Calculated properties

| Formula | Symmetry | Method | Remark | Energy of the lowest plasmon for the best-conducting or the mean polarisation [eV] |
|---|---|---|---|---|
| Zr₃O | P6₃22 | r2SCAN, for the best-conducting or the mean polarisation | above a zero of ε1 at 0.74 eV that is too damped to count | 8.87 |